Relaxed structures from a DFT study of these cases:
- an O vacancy with 2 N in place of 2 O beside it near the interface of amorphous HfO2 on amorphous InGaZn4O7
- an O vacancy near the interface of amorphous HfO2 on amorphous InGaZn4O7

They can include metastable forms and reference structures, such as a clean host or a free molecule. Learned potentials proposed many of the starting structures, and made any amorphous part.

A periodic cell (Ga11Hf40In11N2O154Zn44, charge +6), relaxed in r2SCAN:
262
Lattice="11 0 0 0 11 0 0 0 26.5684" pbc="T T T"
O 4.29 8.603 0.221
O 2.909 6.409 0.601
O 10.877 7.143 0.558
In 1.443 2.495 0.921
O 9.641 9.517 0.894
O 6.634 8.959 1.043
Zn 7.28 7.118 1.139
Zn 0.12 10.759 1.107
O 6.134 5.556 1.343
O 1.122 4.457 1.423
Zn 5.891 1.79 1.482
Zn 2.784 8.278 1.522
O 1.796 9.896 1.545
O 5.128 10.981 1.626
In 7.914 10.474 1.661
O 10.8 1.533 2.044
Zn 4.329 5.916 1.961
Zn 10.073 7.869 2.198
Zn 3.264 10.978 2.185
O 7.708 1.392 2.388
O 2.601 1.778 2.491
O 5.331 3.254 2.589
O 8.826 4.052 2.64
Zn 6.874 4.338 2.705
Zn 5.455 9.021 2.675
Ga 9.236 2.289 2.821
O 8.335 7.183 2.8
O 4.156 7.672 2.903
Zn 1.372 5.055 3.2
O 3.353 5.286 3.568
O 0.018 6.382 3.622
O 6.996 9.856 3.646
Zn 0.919 1.704 3.733
In 3.676 3.129 3.785
O 10.172 9.047 3.917
O 3.965 10.393 3.993
In 9.01 5.602 4.102
Zn 5.738 0.147 4.396
O 1.634 3.402 4.41
O 9.871 1.734 4.541
O 2.107 8.19 4.521
O 7.07 4.685 4.628
Ga 3.518 6.862 4.633
Zn 8.155 8.594 4.552
Ga 0.327 7.817 4.738
Zn 10.059 10.802 4.753
O 1.19 0.136 5.045
O 4.982 1.92 5.005
Ga 2.66 9.866 5.112
Zn 6.396 3.134 5.48
O 8.173 7.013 5.666
O 5.01 7.181 5.675
O 9.979 4.786 5.835
Zn 0.965 4.522 5.892
Zn 9.486 2.902 6.148
Zn 6.467 5.932 6.082
O 8.828 10.132 6.13
O 2.339 5.911 6.206
O 5.934 10.691 6.424
O 0.006 7.71 6.538
Ga 1.088 1.191 6.603
Zn 5.324 8.812 6.635
Zn 4.586 1.172 6.739
O 7.706 2.179 6.77
O 5.298 4.317 6.812
O 3.232 9.253 6.798
O 0.4 2.842 6.919
Ga 7.648 0.272 6.955
O 2.768 0.901 7.292
In 9.42 6.344 7.292
Zn 3.636 5.073 7.432
Zn 10.214 9.334 7.391
Zn 1.906 7.442 7.487
O 10.969 0.145 7.651
O 7.599 5.285 7.916
O 6.334 8.134 8.254
Ga 2.582 10.237 8.311
In 6.421 3.456 8.431
O 5.086 1.794 8.545
Zn 0.638 3.721 8.708
O 10.653 5.391 8.73
O 1.339 8.901 8.723
O 2.608 3.908 8.849
O 3.39 6.68 8.778
O 9.426 8.134 8.807
O 7.622 10.96 8.805
Zn 3.216 2.107 9.233
Zn 4.571 8.104 9.253
Zn 5.717 0.144 9.356
Ga 0.165 0.705 9.397
O 4.136 9.982 9.438
In 6.659 6.274 9.481
O 1.984 0.524 9.707
In 7.743 9.036 9.738
O 10.75 2.402 9.818
O 5.341 4.736 9.928
O 7.31 2.772 10.261
In 10.992 8.745 10.347
In 3.335 5.291 10.384
Ga 10.099 5.76 10.406
O 10.012 10.679 10.388
Zn 8.318 1.085 10.475
O 5.991 7.852 10.741
O 8.254 6.003 10.896
O 6.561 0.216 11.199
O 3.86 1.66 11.221
Zn 8.186 4.051 11.335
O 0.178 6.925 11.306
In 3.233 10.612 11.295
Zn 5.768 2.019 11.41
O 10.095 4.317 11.648
O 8.65 8.811 11.631
Zn 10.753 2.426 11.739
O 1.489 9.576 11.741
O 2.227 4.407 11.921
O 3.634 6.727 12.099
Zn 2.567 2.556 12.347
Zn 9.345 10.502 12.326
N 9.038 1.496 12.438
Ga 5.151 7.735 12.366
Zn 8.292 7.186 12.62
Zn 2.062 7.956 12.552
O 4.564 9.476 12.572
O 0.98 1.6 13.05
O 6.669 4.067 13.05
Zn 0.087 5.439 12.962
Zn 6.292 10.548 12.991
N 5.958 3.049 13.103
Zn 2.831 5.342 13.495
O 6.384 7.07 13.62
Zn 1.07 10.703 13.809
O 1.318 6.734 13.853
O 10.309 9.761 13.862
O 4.959 0.695 13.971
Ga 9.271 2.443 14.035
O 9.508 6.354 14.014
O 2.943 3.003 14.251
O 10.724 3.877 14.283
O 2.281 9.228 14.324
O 7.334 9.65 14.327
Zn 10.697 7.893 14.428
Zn 4.063 10.053 14.529
Zn 6.118 5.387 14.57
Hf 4.675 2.363 15.004
Hf 1.077 2.566 15.204
O 3.355 5.869 15.233
O 10.06 1.348 15.329
O 8.342 3.396 15.307
Hf 9.029 10.354 15.399
O 4.568 8.476 15.549
O 1.656 0.685 15.577
Hf 6.764 8.081 15.626
Hf 9.462 5.079 15.718
Hf 2.499 7.698 15.694
O 5.308 4.199 15.839
O 7.581 5.928 15.802
O 8.731 8.426 16.135
O 0.563 7.623 16.2
O 7.772 0.709 16.331
O 2.205 3.494 16.642
O 10.56 10.046 16.644
O 4.933 1.456 16.675
O 10.721 3.424 16.875
Hf 3.545 4.933 17.045
Hf 9.018 2.145 17.138
O 5.716 6.911 17.082
O 6.307 9.474 17.092
O 2.725 9.305 17.232
Hf 1.407 10.777 17.373
O 9.802 6.09 17.496
Hf 6.654 5.224 17.572
O 3.114 6.809 17.643
Hf 6.182 0.433 17.74
Hf 10.277 8.175 17.66
O 8.26 3.953 17.842
Hf 4.603 8.476 17.87
O 2.189 1.331 18.282
O 10.455 1.309 18.319
O 5.018 4.444 18.428
Hf 1.024 2.865 18.516
O 7.882 1.07 18.83
O 8.705 8.986 18.834
O 4.755 10.338 18.768
O 0.268 9.715 18.87
O 2.527 4.298 19.008
O 7.495 6.252 19.047
Hf 9.264 5.242 19.346
O 5.439 1.807 19.41
O 0.46 7.249 19.391
Hf 9.519 10.823 19.67
O 5.559 7.945 19.757
O 0.095 4.497 19.948
Hf 4.271 3.444 20.09
Hf 1.724 5.845 20.193
Hf 7.644 7.995 20.283
Hf 4.401 0.175 20.503
O 0.829 2.138 20.495
O 8.664 3.665 20.45
Hf 1.137 8.949 20.535
O 2.463 10.513 20.502
Hf 7.219 2.124 20.713
O 2.745 7.643 20.71
O 9.045 6.595 20.945
O 9.08 1.262 21.068
O 5.922 3.738 21.145
O 3.457 1.865 21.194
O 8.629 9.623 21.195
O 0.008 10.585 21.171
O 3.436 5.017 21.26
O 6.292 0.415 21.354
Hf 10.269 2.886 21.526
Hf 4.665 7.614 21.619
Hf 1.666 0.874 21.879
O 4.552 9.663 21.935
O 10.98 8.19 22.148
O 1.162 5.953 22.219
O 6.703 8.298 22.186
O 5.768 6.115 22.525
O 7.395 2.514 22.792
Hf 9.914 6.329 22.779
Hf 9.842 10.055 22.836
O 1.454 3.234 22.895
O 10.071 4.287 22.929
Hf 6.286 10.217 22.949
O 10.843 1.253 22.97
O 1.773 9.777 23.014
Hf 6.337 4.264 23.132
Hf 2.713 4.668 23.125
O 3.564 7.351 23.336
Hf 1.569 7.76 23.473
O 8.08 5.57 23.608
O 8.135 10.863 23.634
O 4.439 3.606 23.692
O 8.905 8.129 23.682
O 2.362 1.085 23.851
Hf 6.992 7.243 24.09
O 5.582 0.656 24.293
Hf 0.475 2.423 24.596
O 10.965 6.831 24.564
O 5.821 8.912 24.613
Hf 7.627 1.547 24.737
O 10.745 9.755 24.728
Zn 9.074 4.157 24.793
O 2.348 5.79 24.769
Hf 3.969 1.984 24.962
O 9.461 2.139 25.028
Hf 1.817 10.454 25.005
O 7.133 3.609 25.067
O 5.553 6.071 25.166
O 2.136 8.462 25.297
Hf 3.883 7.184 25.463
O 2.316 3.023 25.634
O 10.899 4.187 25.563
Hf 9.819 8.206 25.695
O 3.571 0.12 25.899
O 8.05 7.285 25.926
O 0.771 0.91 26.086
Hf 5.408 10.208 26.226
Zn 5.893 4.442 26.331
O 7.176 0.386 26.377
Hf 1.013 5.664 26.377
O 5.095 2.641 26.455

A periodic cell (Ga11Hf40In11N2O154Zn44, charge +5, net moment 1 μB), relaxed in r2SCAN:
262
Lattice="11 0 0 0 11 0 0 0 26.5684" pbc="T T T"
O 4.368 8.575 0.122
O 2.951 6.393 0.56
O 10.918 7.133 0.557
In 1.44 2.53 0.918
O 9.675 9.503 0.905
O 6.687 8.992 1.006
Zn 7.275 7.135 1.104
Zn 0.114 10.789 1.097
O 6.131 5.566 1.288
O 1.859 9.952 1.289
Zn 2.818 8.313 1.381
Zn 5.815 1.835 1.543
O 1.168 4.495 1.45
O 5.124 0.005 1.578
In 7.938 10.51 1.621
Zn 4.333 5.881 1.934
O 10.792 1.555 2.037
Zn 3.26 0.019 2.156
Zn 10.075 7.841 2.194
O 7.701 1.429 2.313
O 2.554 1.802 2.524
O 5.259 3.325 2.612
Zn 5.464 9.128 2.599
O 8.817 4.08 2.663
Zn 6.851 4.379 2.693
Ga 9.217 2.321 2.788
O 8.331 7.172 2.789
O 4.179 7.735 2.788
Zn 1.347 5.095 3.252
O 3.327 5.371 3.595
O 10.98 6.412 3.657
O 6.995 9.91 3.663
Zn 0.878 1.745 3.767
In 3.628 3.168 3.809
O 10.139 9.083 3.936
O 3.928 10.421 3.987
In 8.976 5.601 4.15
Zn 8.084 8.502 4.394
Zn 5.709 0.131 4.478
O 9.828 1.763 4.516
O 1.598 3.443 4.473
Ga 3.611 7.024 4.468
O 2.088 8.208 4.543
O 7.025 4.773 4.649
Zn 9.972 10.832 4.744
Ga 0.284 7.852 4.764
O 4.954 1.924 5.013
O 1.143 0.173 5.088
Ga 2.617 9.919 5.11
Zn 6.289 3.232 5.407
O 8.206 7.077 5.686
O 4.978 7.283 5.658
O 9.929 4.784 5.906
Zn 0.897 4.47 6.017
Zn 9.434 2.893 6.132
Zn 6.427 6.018 6.114
O 8.906 10.364 6.3
O 2.222 5.831 6.4
O 5.921 10.755 6.533
O 10.997 7.773 6.574
Ga 1.056 1.141 6.697
Zn 5.281 8.867 6.716
Zn 4.574 1.296 6.791
O 7.665 2.23 6.811
O 3.145 9.322 6.803
O 5.25 4.266 6.851
O 0.261 2.736 7.03
Ga 7.619 0.344 7.11
O 2.769 1.005 7.347
In 9.35 6.364 7.348
Zn 1.888 7.465 7.338
Zn 10.104 9.338 7.421
Zn 3.583 4.979 7.473
O 0.33 10.848 7.859
O 7.443 5.406 7.973
In 6.562 3.442 8.331
O 6.283 8.176 8.295
Ga 2.493 10.255 8.351
O 5.071 1.9 8.614
O 10.45 5.298 8.831
O 9.465 8.099 8.84
Zn 0.487 3.656 8.854
O 2.467 3.934 8.921
O 3.957 6.438 8.889
O 1.804 8.546 8.943
O 7.629 10.981 8.991
Zn 3.087 2.111 9.195
Zn 5.699 0.193 9.291
Zn 4.405 8.219 9.319
O 4.14 10.069 9.386
In 6.239 6.22 9.499
Ga 0.189 0.606 9.606
In 7.723 8.92 9.696
O 2.013 0.45 9.778
O 10.74 2.286 10.02
O 7.318 2.894 10.22
O 5.244 4.515 10.316
In 0.308 8.59 10.336
In 3.266 5.248 10.491
Ga 9.788 5.702 10.457
O 10.216 10.347 10.495
Zn 7.783 1.149 10.846
O 5.781 7.871 10.788
O 7.982 6.09 10.9
Zn 5.38 2.639 11.02
O 3.595 1.887 11.214
O 5.942 0.385 11.276
In 3.576 10.772 11.338
O 10.756 6.957 11.412
Zn 7.84 4.188 11.566
O 9.816 4.322 11.773
O 8.055 9.028 11.775
O 1.773 9.68 11.806
Zn 10.262 2.396 11.915
O 1.892 4.592 11.914
Zn 2.187 2.678 12.211
O 3.651 6.67 12.238
Zn 9.393 10.434 12.246
Ga 5.162 7.68 12.493
N 8.711 1.262 12.59
Zn 8.227 7.217 12.6
Zn 2.39 8.158 12.721
Zn 6.579 10.188 12.69
Zn 0.176 5.488 12.809
O 4.648 9.506 12.881
N 5.71 2.978 12.989
O 0.757 1.645 13.102
O 6.865 3.747 13.264
Zn 2.735 5.276 13.599
Zn 1.129 10.704 13.562
O 6.363 6.944 13.712
O 1.423 6.933 13.811
O 10.352 9.709 13.794
O 5.524 2.114 13.936
O 9.441 6.455 13.979
O 2.789 3.116 14.055
Ga 8.42 2.004 14.265
Zn 10.766 7.86 14.316
O 7.306 9.568 14.401
O 0.146 4.391 14.483
O 2.341 9.405 14.488
Zn 6.226 5.074 14.578
Zn 4.186 10.105 14.846
Hf 0.855 2.597 15.063
O 10.096 1.352 15.274
O 3.314 5.891 15.316
Hf 9.091 10.25 15.311
O 8.581 3.443 15.388
Hf 3.964 2.371 15.459
O 2.008 0.951 15.608
Hf 9.604 5.191 15.617
Hf 6.804 7.933 15.631
Hf 2.478 7.722 15.709
O 4.621 8.411 15.679
O 7.573 5.84 15.818
O 4.84 0.618 16.008
O 7.786 0.873 15.989
O 5.174 4.016 15.962
O 8.795 8.363 16.117
O 0.554 7.488 16.168
O 10.65 10.003 16.547
O 2.529 3.369 16.594
O 10.884 3.333 16.92
Hf 9.133 2.126 17.125
Hf 3.619 5.032 17.129
O 5.69 6.778 17.115
O 6.474 9.381 17.137
O 2.721 9.305 17.242
Hf 1.464 10.81 17.264
Hf 6.202 0.302 17.513
O 9.82 6.03 17.494
Hf 6.74 5.141 17.615
Hf 10.339 8.131 17.635
O 3.102 6.873 17.749
Hf 4.621 8.402 17.877
O 8.284 3.808 17.992
O 10.581 1.216 18.264
O 2.329 1.259 18.312
Hf 1.126 2.768 18.548
O 5.07 4.5 18.515
O 7.952 0.9 18.594
O 4.787 10.329 18.636
O 8.787 8.918 18.807
O 0.333 9.686 18.809
O 2.546 4.295 18.955
O 7.554 6.221 19.039
O 5.469 1.795 19.198
Hf 9.33 5.213 19.37
O 0.488 7.206 19.369
Hf 9.584 10.76 19.609
O 5.615 7.938 19.731
O 0.149 4.446 19.974
Hf 4.309 3.409 20.074
Hf 1.765 5.824 20.183
Hf 7.706 7.974 20.269
Hf 4.446 0.151 20.393
O 0.89 2.085 20.481
Hf 1.185 8.925 20.483
O 2.522 10.464 20.497
Hf 7.284 2.112 20.607
O 8.703 3.715 20.551
O 2.791 7.617 20.698
O 9.14 1.284 20.891
O 9.112 6.592 20.933
O 5.96 3.673 21.092
O 0.061 10.549 21.143
O 6.337 0.425 21.233
O 3.528 1.809 21.16
O 3.459 4.959 21.228
O 8.687 9.614 21.153
Hf 10.332 2.869 21.527
Hf 4.725 7.61 21.594
Hf 1.724 0.815 21.897
O 4.621 9.67 21.859
O 0.049 8.171 22.122
O 6.758 8.292 22.147
O 1.217 5.933 22.204
O 5.817 6.089 22.449
O 7.462 2.488 22.701
O 1.508 3.192 22.849
Hf 9.976 6.304 22.773
Hf 9.908 10.011 22.826
O 10.866 1.237 22.919
Hf 6.338 10.243 22.883
O 10.155 4.258 22.957
O 1.815 9.784 23.047
Hf 6.412 4.243 23.076
Hf 2.757 4.627 23.104
O 3.63 7.372 23.317
O 8.137 5.57 23.543
Hf 1.628 7.758 23.458
O 8.196 10.87 23.542
O 4.498 3.594 23.648
O 8.973 8.127 23.65
O 2.349 1.075 23.879
Hf 7.057 7.245 24.058
O 5.64 0.683 24.203
O 5.936 8.947 24.545
Hf 0.519 2.401 24.575
O 0.011 6.816 24.553
Hf 7.682 1.538 24.681
O 2.388 5.77 24.728
O 10.774 9.756 24.735
Zn 9.131 4.146 24.789
Hf 4.023 1.982 24.947
O 9.514 2.115 24.991
O 7.187 3.6 24.992
O 5.617 6.06 25.098
Hf 1.869 10.436 25.086
O 2.16 8.418 25.294
Hf 3.937 7.138 25.422
O 2.363 3.027 25.622
O 10.953 4.157 25.588
Hf 9.861 8.194 25.695
O 3.66 0.108 25.837
O 8.107 7.26 25.887
O 0.8 0.931 26.088
Hf 5.496 10.194 26.198
O 7.262 0.346 26.283
Zn 5.958 4.424 26.291
O 5.145 2.627 26.421
Hf 1.06 5.662 26.365

A periodic cell (Ga11Hf40In11N2O154Zn44, charge +5, net moment 3 μB), relaxed in r2SCAN:
262
Lattice="11 0 0 0 11 0 0 0 26.5684" pbc="T T T"
O 4.332 8.576 0.13
O 2.938 6.381 0.55
O 10.91 7.133 0.555
In 1.427 2.522 0.943
O 9.647 9.498 0.907
O 6.66 8.986 1.002
Zn 7.26 7.138 1.111
Zn 0.086 10.779 1.102
O 6.113 5.574 1.314
O 1.825 9.938 1.312
O 1.148 4.492 1.446
Zn 2.785 8.3 1.373
Zn 5.815 1.824 1.542
O 5.106 0.001 1.6
In 7.915 10.497 1.637
Zn 4.31 5.884 1.93
O 10.779 1.547 2.039
Zn 3.237 0 2.157
Zn 10.068 7.843 2.185
O 7.684 1.414 2.355
O 2.549 1.787 2.533
O 5.269 3.302 2.635
O 8.813 4.071 2.645
Zn 5.442 9.113 2.597
Zn 6.847 4.372 2.691
Ga 9.207 2.313 2.788
O 8.329 7.17 2.787
O 4.152 7.726 2.783
Zn 1.347 5.096 3.234
O 3.321 5.36 3.599
O 10.982 6.409 3.648
O 6.989 9.891 3.647
Zn 0.872 1.738 3.764
In 3.623 3.156 3.808
O 10.147 9.084 3.918
O 3.934 10.392 3.975
In 8.975 5.593 4.127
Zn 5.707 0.14 4.43
O 1.595 3.444 4.449
Zn 8.086 8.505 4.396
O 9.839 1.751 4.511
Ga 3.61 7.015 4.462
O 7.035 4.747 4.648
O 2.095 8.195 4.57
Ga 0.289 7.854 4.743
Zn 9.976 10.827 4.73
O 4.928 1.907 5.026
O 1.178 0.164 5.072
Ga 2.64 9.903 5.118
Zn 6.275 3.208 5.378
O 4.978 7.246 5.647
O 8.195 7.065 5.671
O 9.926 4.771 5.876
Zn 0.897 4.487 5.971
Zn 9.443 2.877 6.118
Zn 6.432 5.993 6.101
O 8.879 10.322 6.253
O 2.208 5.832 6.444
O 10.977 7.768 6.548
O 5.92 10.718 6.457
Ga 1.1 1.145 6.662
Zn 5.305 8.844 6.673
Zn 4.605 1.217 6.804
O 7.677 2.187 6.777
O 3.193 9.331 6.814
O 5.267 4.247 6.854
O 0.302 2.74 6.963
Ga 7.589 0.297 7.072
In 9.351 6.358 7.305
O 2.789 0.994 7.381
Zn 1.818 7.449 7.383
Zn 10.087 9.333 7.383
Zn 3.609 4.988 7.456
O 0.312 10.856 7.786
O 7.474 5.362 7.957
O 6.298 8.15 8.242
In 6.592 3.384 8.293
Ga 2.53 10.243 8.355
O 5.134 1.833 8.613
Zn 0.571 3.721 8.731
O 10.54 5.363 8.749
O 9.478 8.114 8.831
O 2.535 3.908 8.902
O 4.047 6.4 8.921
O 1.742 8.593 8.935
O 7.598 10.927 8.939
Zn 3.176 2.099 9.196
Zn 4.485 8.225 9.277
Zn 5.72 0.21 9.527
Ga 0.161 0.64 9.484
In 6.26 6.143 9.477
O 4.149 10.074 9.481
In 7.7 8.872 9.703
O 1.966 0.456 9.778
O 10.69 2.339 9.786
O 7.473 2.85 10.127
In 0.182 8.704 10.32
O 5.311 4.404 10.398
Ga 9.889 5.805 10.371
O 10.084 10.53 10.448
In 3.327 5.196 10.493
Zn 8.191 1.116 10.56
O 5.868 7.814 10.722
O 8.058 6.085 10.836
Zn 5.554 2.518 11.112
O 3.718 1.785 11.189
O 6.38 0.642 11.376
Zn 7.992 4.18 11.353
O 10.868 6.983 11.363
In 3.281 10.706 11.368
O 9.923 4.356 11.631
Zn 10.653 2.535 11.682
O 8.249 8.923 11.701
O 1.566 9.578 11.815
O 1.913 4.518 11.855
Zn 2.364 2.633 12.228
O 3.657 6.663 12.213
Zn 9.259 10.428 12.28
Ga 5.153 7.755 12.39
N 9.032 1.451 12.499
Zn 8.259 7.216 12.576
O 4.543 9.491 12.635
Zn 2.224 8.016 12.677
Zn 0.143 5.443 12.812
O 0.822 1.627 13.021
O 6.799 3.999 13.129
Zn 6.133 10.782 13.099
N 5.901 3.104 13.188
Zn 2.768 5.275 13.544
O 6.362 7.1 13.659
Zn 1.032 10.712 13.748
O 1.31 6.738 13.811
O 10.267 9.761 13.808
O 4.612 0.771 14.036
O 2.806 3.205 14.025
O 9.48 6.409 13.953
Ga 9.343 2.509 14.063
O 10.754 3.933 14.266
Zn 10.743 7.909 14.313
O 2.196 9.21 14.413
O 7.223 9.77 14.39
Zn 6.127 5.384 14.536
Zn 3.96 10.08 14.632
Hf 4.397 2.432 15.154
Hf 1.127 2.607 15.185
O 10.103 1.362 15.326
O 3.288 5.881 15.3
O 8.474 3.45 15.391
Hf 9.013 10.358 15.368
O 1.732 0.717 15.517
Hf 9.504 5.22 15.632
Hf 6.722 8.117 15.618
O 4.517 8.498 15.616
O 5.318 4.207 15.814
O 7.593 5.939 15.778
Hf 2.435 7.67 15.764
O 8.698 8.448 16.111
O 0.481 7.509 16.156
O 7.855 0.714 16.386
O 2.713 3.244 16.432
O 10.598 10.002 16.565
O 5.057 1.439 16.671
O 10.994 3.372 16.89
Hf 9.095 2.166 17.124
Hf 3.636 4.949 17.074
O 5.678 6.859 17.065
O 6.318 9.444 17.135
O 2.663 9.275 17.275
Hf 1.39 10.781 17.317
O 9.781 6.085 17.483
Hf 6.73 5.216 17.559
Hf 10.254 8.186 17.632
O 3.082 6.797 17.739
Hf 6.233 0.413 17.77
O 8.315 3.915 17.918
Hf 4.59 8.462 17.888
O 2.239 1.272 18.285
O 10.5 1.271 18.306
O 5.101 4.444 18.444
Hf 1.063 2.763 18.621
O 8.705 8.998 18.816
O 0.255 9.722 18.843
O 4.739 10.337 18.756
O 7.927 1.071 18.86
O 2.54 4.265 18.883
O 7.532 6.256 19.03
O 5.464 1.793 19.404
Hf 9.31 5.236 19.361
O 0.451 7.243 19.354
O 5.582 7.943 19.74
Hf 9.527 10.822 19.69
O 0.148 4.479 19.944
Hf 4.315 3.422 20.07
Hf 1.766 5.856 20.104
Hf 7.667 7.994 20.275
Hf 4.413 0.171 20.498
O 0.828 2.085 20.527
O 8.709 3.688 20.508
Hf 1.142 8.943 20.497
O 2.479 10.488 20.531
Hf 7.255 2.132 20.718
O 2.765 7.646 20.674
O 9.08 6.607 20.928
O 9.111 1.269 21.087
O 5.936 3.732 21.138
O 3.462 1.857 21.186
O 3.417 4.973 21.186
O 8.667 9.614 21.189
O 0.036 10.572 21.178
O 6.324 0.408 21.322
Hf 10.299 2.88 21.579
Hf 4.689 7.635 21.602
Hf 1.69 0.824 21.94
O 4.578 9.675 21.933
O 0.016 8.197 22.136
O 1.191 5.959 22.163
O 6.729 8.303 22.16
O 5.763 6.116 22.471
O 7.405 2.528 22.784
Hf 9.939 6.333 22.767
O 1.445 3.204 22.875
Hf 9.874 10.056 22.857
Hf 6.321 10.234 22.942
O 10.852 1.227 22.989
O 10.109 4.297 22.965
Hf 6.344 4.285 23.132
Hf 2.699 4.65 23.065
O 1.794 9.798 23.073
O 3.584 7.374 23.314
O 8.095 5.586 23.54
Hf 1.59 7.767 23.463
O 8.164 10.882 23.609
O 4.433 3.611 23.667
O 8.94 8.14 23.668
O 2.34 1.087 23.907
Hf 7.032 7.252 24.072
O 5.605 0.674 24.26
Hf 0.491 2.403 24.619
O 10.983 6.818 24.55
O 5.889 8.926 24.581
Hf 7.643 1.566 24.733
O 2.36 5.767 24.713
Zn 9.098 4.171 24.801
O 10.753 9.754 24.753
Hf 3.987 1.998 24.971
O 9.481 2.131 25.025
O 7.169 3.634 25.047
O 5.588 6.042 25.096
Hf 1.847 10.436 25.103
O 2.133 8.414 25.305
Hf 3.915 7.144 25.413
O 10.917 4.171 25.592
O 2.329 3.031 25.662
Hf 9.838 8.191 25.699
O 3.62 0.123 25.88
O 8.087 7.246 25.898
O 0.773 0.924 26.107
Hf 5.458 10.204 26.217
O 7.221 0.371 26.333
Zn 5.929 4.434 26.327
O 5.12 2.636 26.442
Hf 1.043 5.657 26.357
